formula, system, method, indium–carboxyl oxygen bond length [Å], minimum In–O(H2O) bond distance [Å], longest In–OH2 bond length [Å]
aqueous [In(C4H5O6)(H2O)5]²⁺, "octahedral, singlet, ligand bound by 1 carboxyl O, protonated at alcohol O ×2 and carboxyl O; ligand, in any protonation state: L-tartrate", B3LYP-D4/C-PCM with no outer waters, 2.138, 2.195, 2.222